First-principles data

Formula & Symmetry & Case & Functional & Remark & Result \\
\hline
amorphous In-Ga-Zn oxide (In:Ga:Zn = 1:3:2) & - & O atom (bonded to 1 In and 2 Ga; 2.73 Å from the defect) at an O vacancy holding two H (charge +2; as one H on metal and a hydroxyl; the missing O was bonded to 2 In, 1 Ga and 1 Zn; nearest metals Ga at 1.7 Å, In at 2.2 Å, Zn at 2.6 Å, In at 2.7 Å and Ga at 3.7 Å) & DFT-r2SCAN & not checked against measurements; a learned potential made the glass; without the cell's charged background, about 0.2 eV higher per unit of positive charge; with the core hole its sign may differ & O 1s XPS binding energy shift (initial-state approximation) referenced to the mean of all O sites in the defect-free film -0.02 eV; O 1s binding energy shift without final-state effects, relative to the same atom in the absence of the defect 0.14 eV \\
Rh2 Si1 & Pnma & - & DFT-r2SCAN & not checked against measurements & G/A (ballistic) across (001) 0.590 ×10¹⁵ S/m²; G/A (ballistic) across (100) 0.505 ×10¹⁵ S/m²; G/A (ballistic) across (010) 0.486 ×10¹⁵ S/m²; G/A (ballistic) across (110) 0.491 ×10¹⁵ S/m²; G/A (ballistic) across (101) 0.549 ×10¹⁵ S/m²; G/A (ballistic) across (011) 0.529 ×10¹⁵ S/m² \\
zircon-type HfSiO4 & - & boron incorporated on the silicon sublattice, charge 0, spin 1/2, about Cs symmetry, nucleus: Hf with 8 O at 2.06 to 2.30 Å, 2.3 Å from the atom with the most spin & DD-PBE0 on HSE06 geometries & - & integrated spin magnetization in the atom's Voronoi volume -0.006 electrons \\
amorphous InGaZnO4 & - & In atom (bonded to 4 O; to 5 O without the defect; 3.62 Å from the defect) at an O vacancy holding one H (charge -1; as H on metal; the missing O was bonded to 2 In and 1 Zn; nearest metals In at 1.9 Å, Zn at 2.2 Å, In at 2.2 Å, Ga at 3.3 Å and Ga at 3.6 Å) & LAK on r²SCAN geometries & such values missed their lab check, which had only other elements; a learned potential made the glass; it may ionize in a larger cell; metals trap two of the electrons, and in HSE06 such forms are almost never as stable as charge +1; includes a lasting rearrangement of the glass; the sign means little, as η is near 1 & quadrupole coupling constant C_Q of ¹¹⁵In -186 MHz \\
amorphous In-Ga-Zn-O (In:Ga:Zn = 2:1:1) & - & O atom (bonded to 3 In and 1 Zn; 2.94 Å from the defect) at an O vacancy holding one H (charge -1; as H on metal; the missing O was bonded to 3 In and 1 Zn; nearest metals In at 2.0 Å, In at 2.1 Å, Zn at 2.3 Å, In at 2.5 Å and Zn at 3.3 Å) & LAK on r²SCAN geometries & such values missed their lab check; a learned potential made the glass; it may ionize in a larger cell; metals trap two of the electrons, and in HSE06 such forms are almost never as stable as charge +1; includes a lasting rearrangement of the glass & ¹⁷O C_Q -2.03 MHz \\
In-Zn-O in the amorphous phase (In:Zn at. ratio 1:3) & - & Zn atom (bonded to 4 O at 1.97 to 2.04 Å), defect-free, melt-quenched sample 1 & LAK on r²SCAN geometries & such values missed their lab check; a learned potential made the glass; the sign means little, as η is near 1 & nuclear quadrupole coupling constant C_Q of ⁶⁷Zn 14.3 MHz \\
pseudomorphic Al0.25Ga0.75As on GaAs(001) & - & Al atom (bonded to 4 As at 2.45 Å; 6.4 Å into the Al0.25Ga0.75As from the interface) in a stack & DFT-HSE06 & one small model of the interface; the alloy is an ordered stand-in & IAO partial charge on Al in the ground state 0.31 e \\
Zr & P6_3/mmc & Cd solute atom at an Zr lattice site near the I2 SF on (0001) & PBEsol on r²SCAN geometries & not checked against measurements & E_seg at the site nearest the fault plane, negative for binding -0.074 eV; segregation energy at the lowest-energy site near the fault (negative = bound) -0.120 eV \\
gaseous W(O)H2 & - & name: dihydridooxotungsten & ωB97M-V//ωB97X-D3(BJ) & - & spin multiplicity of the ground state 3 \\
water attack on SiH(SiH3)2-H (a cluster analogue of silicon) with Si–H bond rupture in aqueous media & - & no further explicit waters, etchant at 1 mol/L, direct path with no adduct & ωB97M-V/C-PCM//B3LYP-D4 & this method missed its lab check & Gibbs free energy barrier at 25 °C (largest rise from the reactants or any preceding minimum) 177.8 kJ/mol; log10 of the pseudo-first-order Eyring rate constant per bond in s⁻¹ at 25 °C in pure water -18.4 \\
pseudomorphic Al0.25Ga0.75N on GaN(0001) & - & mean line of the regular Ga atoms inside the Al0.25Ga0.75N in a stack & PBEsol ΔSCF on HSE06 geometries & one small model of the interface; the alloy is an ordered stand-in; includes this model's interface dipole & Ga 2p binding energy measured from the GaN valence-band maximum minus that of gaseous GaCl3 measured from the vacuum level -10.14 eV \\
gaseous Ta(OEt)3 & - & name: triethoxotantalum & ωB97M-V without VV10//ωB97X-D3(BJ) & not checked against measurements & orientationally averaged static electronic polarizability 22.5 Å³ \\
amorphous Si3N4 with 4.3 NH2 and 4.3 NH per 100 Å² of surface & - & reaction [C6H4N3]* + HfCl4 → Cl* + [C6H4N3]HfCl3 at a full inhibitor layer of benzotriazole (bound by benzotriazole + NH2* → C6H4N3* + NH3; 3.4 per nm²), at a gas pressure of 10 Pa, in a 1.16 nm² simulation cell & transition-state theory on ωB97M-V//r²SCAN+rVV10 & not checked against measurements; its edge-sharing tetrahedra may be unusually reactive; one patch of a glass that a learned potential made; the slab has a lower form; with estimated vibrations & E_a(from adsorbed state, 250 °C) in the Arrhenius rate law 1.72 eV; log10 of the rate constant from the adsorbed state in s⁻¹ at 250 °C -5.8; log10(k_−1/s⁻¹) for the reverse step at 250 °C -1.9; log10 k_des (k_des in s⁻¹) for the gaseous product at 250 °C 12.5; log10 of the reaction probability per impingement at T = 250 °C -16.0 \\
phosphosilicate glass with one P to eight Si (modelled as Si32P4O74) & - & reaction P-O + HCl → P-Cl + H-O of one molecule with one P-O bond, at one 1.57 Å bond picked as typical, with the attacked P bonded to 4 O, and the leaving O to 1 P and 1 Si at an angle of 122° to the bond, before the molecule comes & r²SCAN+rVV10 & the glass is a bond-switching model & Bader effective charge of the P being attacked 3.77 e; net Bader charge on the departing O -1.59 e \\
α-cristobalite SiO2(101) with 4.9 Q³ silanols/nm² & - & C atom (in C8H14HfNO; bonded to 3 H and N; one of 2 alike) of the adsorbed product of the step O-Hf(C5H5)(NMe2)2* + MeOH → O-Hf(C5H5)(NMe2)(OMe)* + HNMe2 (earlier: HfCp(NMe2)3 binds at O-H and loses NMe2 as HNMe2), at a coverage of 0.61/nm² & r²SCAN+rVV10 & the product may have lower forms & length of the shortest carbon–hydrogen bond 1.09 angstrom; max. C-H bond distance 1.10 angstrom; d_C-N 1.45 angstrom; vertical distance above the highest heavy atom of the adsorbate-free surface 1.7 angstrom \\
C54 TiSi2(001) / 4 atomic planes of hcp Ti(0001) / C54 TiSi2(001) junction & - & stacked bottom to top, 7:19:7 surface unit cells, max. strain 1.2%, successive twists of 11° and 11° between close-packed directions, a < b < c setting & r²SCAN + Landauer transport & this method missed its lab check on sharp joins of pure metals; an idealized interface; a lower structure may exist & RA_↑ 8.49 fΩ m²; spin-down channel area-specific resistance 8.50 fΩ m² \\